First-principles data

With HSE06 on r²SCAN+rVV10 geometries, we obtain for Mg-doped monoclinic HfO2 (P21/c) with 3.12% of cation sites doped, charge-compensating O vacancies on 1.56% of O sites and uncompensated O vacancies on a further 1.56% (zero pressure, one Hf31MgO62 SQS) (remark: not checked against measurements) an energy difference from the polar Pca2_1 phase, E − E(Pca2_1) of -62.3 meV per formula unit.
Calculations on the antipolar Pbca phase of Hf0.75Zr0.25O2 with Ga substituted on 12.5% of the cation sites and 3.12% of the O sites vacant for charge compensation (zero pressure, one Hf21Zr7Ga4O62 SQS) with DFT (LDA) (remark: not checked against measurements) yield an energy difference from the polar Pca2_1 phase, E − E(Pca2_1) of 12.2 meV per formula unit.
Calculations on Hf0.5Zr0.5O2:C in the monoclinic P21/c phase, C on 1.56% of the anion sublattice, compensating V_O on 1.56% of sites (zero pressure, one Hf16Zr16CO62 SQS) with DFT-PBEsol (remark: not checked against measurements) yield an energy difference from the polar Pca2_1 phase, E − E(Pca2_1) of -66.5 meV per formula unit.
Calculations on t-phase ZrO2 (P42/nmc) with 12.5% Pr (cation-site basis) and 3.12% compensating O vacancies (O-site basis) (zero pressure, one Zr28Pr4O62 SQS) with DFT-r2SCAN (remark: the same calculation in r2SCAN+rVV10 missed its lab check; the polar phase is strongly distorted) yield an energy difference from the polar Pca2_1 phase, E − E(Pca2_1) of -22.9 meV per formula unit.